Compound, System, Theory, Remark, Segregation energy from a substitutional site in bulk Rh (negative if bound) [eV]
cobalt at the Σ9 (114)[1-10] symmetric tilt grain boundary in fcc rhodium, "substitutional at the most open Rh site, one solute per 1.23 nm²", DFT-r2SCAN, this method missed its lab check, -0.02